r2SCAN+rVV10 gives orthorhombic platinum dibismuthide a minimum Pt–Bi interatomic distance of 2.75 Å.

r2SCAN+rVV10 gives the 121Sb nuclear gamma resonance (NGR) spectrum of YSbAs2 (space group Pm) a δ(Sb) relative to InSb of -3.89 mm/s, an eQV_zz(Sb) of 3.61 mm/s, a Sb-site Vzz of -8.22 ×10²¹ V/m² and a (Vxx − Vyy)/Vzz at the Sb site of 0.24.